Simulation summary

Zn3Cd3S4Se2 (C2)
functional: PET-OMAD-S (machine-learned potential)
remark: without LO-TO splitting
maximum zone-center phonon frequency (no LO-TO splitting): 302 1/cm

Zn3Zr (Pm-3m)
functional: r2SCAN meta-GGA
a: 4.034 angstrom

AgNCO (P2_1/m), As_C center, 1 in every 8 substituted
functional: DFT-LDA
M_tot per cell: 1 μ_B
maximum site-projected spin moment: 0.243 μ_B

Al2In3P3Sb2 (Cm), (010) surface plane, 4.2 Å thick
functional: r2SCAN meta-GGA
calculated energy gap: 2.00 eV

Co4NbTi5 (P4/mmm)
functional: BEEF-vdW
remark: doubtful: it includes the strain energy of another functional's geometry
enthalpy of formation: -0.30 eV atom⁻¹

Zn3CdSe4 (Cm), Cu_Cd center, 1 in every 4 substituted
functional: HSE06 hybrid DFT
calculated energy of the lowest unoccupied state relative to the highest occupied state: 0.000 eV

Fe4IrAl5 (P4/mmm)
functional: MACE-MPA-0 (machine-learned potential)
frequency of the lowest Γ-point optical mode (negative values denote imaginary frequencies): 81.32 1/cm

CaKRbH4 (I4mm), (100) surface plane, 4.4 Å thick
functional: HSE06 hybrid DFT
IP: 4.78 eV